DFT results

[LDA+U] (100) orthorhombic AgCo2NiF8 surface [Cmmm], thickness t = 9.9 Å (remark: not the ground state): net magnetization = 0.8 μB per atom
[HSE06] Ti3VS8 [Immm]: net magnetization = 0.1 μB per atom